With DFT (r2SCAN), we obtain for Sr₂CmO₄ (space group No. 55) a total magnetization of 0.00 μB per formula unit. Calculations on Co₇Ge₄ (space group No. 187) with DFT (r2SCAN) yield an average volume of cobalt atoms by Bader partitioning of 11.2 Å^3 and an average volume of germanium atoms by Bader partitioning of 14.1 Å^3.